{"formula": "Na₂LiVS₂Se₂", "sg": "#3", "xc": "HSE06", "remark": "doubtful: it includes the strain energy of another functional's geometry", "energy of mixing from Li3VS2Se2 and Na3VS2Se2 in the Cmm2 structure [meV/atom]": -4.123}